Simulation summary

Task: estimate the HSE06 ΔSCF on r²SCAN+rVV10 geometries result for an O atom (in O2; bonded to O, and to C of the surface) of reacted O2 (turned into CH3O2 (with CH3 from the slab, on Si)) on a-SiO$_{2}$ capped with 2.1 trimethylsiloxy and 2.1 OH groups per nm² (surface coverage 0.69 nm⁻²) (remark: not checked against measurements; one small patch, and a learned potential made the glass; the surface is metastable, as it has a lower form; other products may be lower; less sure, as electrons probably drifted into a level that the hole pulls down).
Answer: core-level O 1s binding-energy shift (relative to O bonded to 2 H in gaseous H2O) -1.27 eV

Q: What does r²SCAN ΔSCF on HSE06 geometries give for an O atom (bonded to 1 H at 0.99 Å, 1 Al at 1.79 Å and 1 Ga at 2.04 Å; bonded to the added H; 0.8 Å into the amorphous InGa3Zn2O8 from the interface) at interstitial H (charge +1; 1.6 Å into the amorphous InGa3Zn2O8 from the interface) in a stack of amorphous Al2O3 on amorphous InGa3Zn2O8 (remark: atoms' shifts narrowly missed their lab check; one small model of the interface)?
A: The core-level O 1s binding-energy shift (relative to the same atom without the defect) is 1.93 eV.